Within TPSS, CaLi2Si in P4/mmm (P4/mmm chemical order, 67% hetero-pairs) (remark: doubtful: it includes the strain energy of another functional's geometry) is found to have an energy relative to the Fm-3m order of 253.7 meV/atom.

Cs2HgSe in P4/mmm (P4/mmm order with 67% unlike pairs) was studied in GGA-PBEsol, where its energy relative to the Fm-3m order equals 88.79 meV/atom.

Within GGA-PBE, PbSnBa2O6 in P4/mmm (P4/mmm chemical order, 67% hetero-pairs) is found to have an energy relative to the Fm-3m order of 3.405 meV/atom.

ScBa2SbO6 in P4/mmm (P4/mmm chemical order, 33% hetero-pairs) was studied in GGA-PBE, where its energy relative to the Fm-3m order equals 81.59 meV/atom.

Within GGA-PBEsol, Sr2MgTeO6 in P4/mmm (P4/mmm chemical order, 67% hetero-pairs) is found to have an energy relative to the Fm-3m order of 130.5 meV/atom.

Within GGA-PBE, BiTlCs2Br6 in P4/mmm (P4/mmm chemical order, 67% hetero-pairs) is found to have an energy relative to the Fm-3m order of 40.79 meV/atom.

Within PET-MAD-S 1.6 (machine-learned potential), SnTiPb2O6 in P4/mmm (P4/mmm chemical order, 67% hetero-pairs) is found to have an energy relative to the Fm-3m order of 7.624 meV/atom.

Within DFT-LDA, Ni2MnSi in Pm-3m (remark: not the ground state; doubtful: it includes the strain energy of another functional's geometry) is found to have an energy relative to the Fm-3m order of 96.37 meV/atom.

Sr2HfTiO6 in P4/mmm (P4/mmm order with 33% unlike pairs) was studied in PET-MAD-S 1.6 (machine-learned potential), where its energy relative to the Fm-3m order equals 14.75 meV/atom.

Within GGA-PBE, ScPb2SbO6 in P4/mmm (P4/mmm order with 67% unlike pairs) (remark: doubtful: it includes the strain energy of another functional's geometry) is found to have an energy relative to the Fm-3m order of 38.99 meV/atom.

Within r²SCAN, Ti2CaBaO6 in P4/mmm (P4/mmm chemical order, 33% hetero-pairs) is found to have an energy relative to the Fm-3m order of -18.55 meV/atom.

Within GGA-PBE, WCuBa2O6 in P4/mmm (P4/mmm chemical order, 33% hetero-pairs) (remark: doubtful: it includes the strain energy of another functional's geometry) is found to have an energy relative to the Fm-3m order of 39.67 meV/atom.